First-principles data

Calculations on an M-phase (P21/c) Hf0.5Zr0.5O2 (011) film with 8 layers of metal ions and vacuum on both sides (Hf and Zr in alternate planes, with 1 HCl taken up on each face per 38 Å² cell) with r2SCAN+rVV10 (remark: not checked against measurements; sensitive to the arrangement of H) yield an average bond distance in metal layer 7 counting from the face with the higher vacuum energy of 2.131 Å and an average bond distance in metal layer 8 counting from the face with the higher vacuum energy of 2.137 Å.